Computed values

| compound | space group | case | method | remark | result |
|---|---|---|---|---|---|
| NbSi2 | P6222 | dissolved Sb, rich limits set by the pure elements or spontaneous vacancies, ignoring other compounds | PBEsol on r2SCAN geometries | not checked against measurements | equilibrium activation energy of diffusion as an interstitial, from its most stable site (Nb-rich) 6.30 eV; equilibrium activation energy of diffusion as an interstitial, from its most stable site (Si-rich) 5.31 eV |
| N1 V2 | P-31m | Si dissolved, chemical-potential range limited by precipitation of the pure elements or by vacancies forming spontaneously, without other compounds as competing phases | r2SCAN | not checked against measurements | equilibrium activation energy of diffusion as an interstitial, from its most stable site (V-rich) 4.08 eV; equilibrium activation energy of diffusion as an interstitial, from its most stable site (N-rich) 5.26 eV |
| B2 Zr1 | P6/mmm | Mn dissolved, chemical-potential range limited by precipitation of the pure elements or by vacancies forming spontaneously, without other compounds as competing phases | RPBE on r2SCAN geometries | not checked against measurements; may not be converged with the cell's size; this route is in doubt | equilibrium activation energy of diffusion as an interstitial, from its most stable site (Zr-rich) 5.94 eV; equilibrium activation energy of diffusion as an interstitial, from its most stable site (B-rich) 8.93 eV |
| Co1 Si2 | Fm-3m | Fe dissolved, chemical-potential range limited by precipitation of the pure elements or by vacancies forming spontaneously, without other compounds as competing phases | optB86b-vdW on r2SCAN geometries | not checked against measurements | equilibrium activation energy of diffusion as an interstitial, from its most stable site (Co-rich) 2.91 eV; equilibrium activation energy of diffusion as an interstitial, from its most stable site (Si-rich) 2.94 eV |
| Si2 Ta1 | P6222 | Cd dissolved, chemical-potential range limited by precipitation of the pure elements or by vacancies forming spontaneously, without other compounds as competing phases | RPBE on r2SCAN geometries | not checked against measurements | equilibrium activation energy of diffusion as an interstitial, from its most stable site (Ta-rich) 5.79 eV; equilibrium activation energy of diffusion as an interstitial, from its most stable site (Si-rich) 5.12 eV |
| Ru1 Si1 | Pm-3m | Na dissolved, chemical-potential range limited by precipitation of the pure elements or by vacancies forming spontaneously, without other compounds as competing phases | optB86b-vdW on r2SCAN geometries | not checked against measurements | equilibrium activation energy of diffusion as an interstitial, from its most stable site (Ru-rich) 9.28 eV; equilibrium activation energy of diffusion as an interstitial, from its most stable site (Si-rich) 8.68 eV |
| N1 Ta1 | P-62m | V dissolved, chemical-potential range limited by precipitation of the pure elements or by vacancies forming spontaneously, without other compounds as competing phases | PBEsol on r2SCAN geometries | not checked against measurements; may not be converged with the cell's size; this route is in doubt | equilibrium activation energy of diffusion as an interstitial, from its most stable site (Ta-rich) 8.48 eV; equilibrium activation energy of diffusion as an interstitial, from its most stable site (N-rich) 11.16 eV |
| C1 Nb1 | Fm-3m | Mg dissolved, chemical-potential range limited by precipitation of the pure elements or by vacancies forming spontaneously, without other compounds as competing phases | r2SCAN | not checked against measurements; this route is in doubt | equilibrium activation energy of diffusion as an interstitial, from its most stable site (Nb-rich) 9.66 eV; equilibrium activation energy of diffusion as an interstitial, from its most stable site (C-rich) 9.72 eV |
| N3 Nb4 | I4/mmm | Re dissolved, chemical-potential range limited by precipitation of the pure elements or by vacancies forming spontaneously, without other compounds as competing phases | PBEsol on r2SCAN geometries | not checked against measurements; this route is in doubt | equilibrium activation energy of diffusion as an interstitial, from its most stable site (Nb-rich) 7.85 eV; equilibrium activation energy of diffusion as an interstitial, from its most stable site (N-rich) 9.88 eV |
| Hf | P63/mmc | Li dissolved | RPBE on r2SCAN geometries | the same calculation in r2SCAN missed its lab check | equilibrium activation energy of diffusion as an interstitial, from its most stable site 2.25 eV |
| Mo3 Si1 | Pm-3n | Os dissolved, chemical-potential range limited by precipitation of the pure elements or by vacancies forming spontaneously, without other compounds as competing phases | optB86b-vdW on r2SCAN geometries | not checked against measurements; a lower, disordered structure isn't counted; this route is in doubt | equilibrium activation energy of diffusion as an interstitial, from its most stable site (Mo-rich) 7.33 eV; equilibrium activation energy of diffusion as an interstitial, from its most stable site (Si-rich) 7.36 eV |
| N1 V1 | P-6m2 | Mg dissolved, chemical-potential range limited by precipitation of the pure elements or by vacancies forming spontaneously, without other compounds as competing phases | r2SCAN | not checked against measurements; a structure wasn't relaxed in its final electronic state | equilibrium activation energy of diffusion as an interstitial, from its most stable site (V-rich) 8.62 eV; equilibrium activation energy of diffusion as an interstitial, from its most stable site (N-rich) 11.33 eV |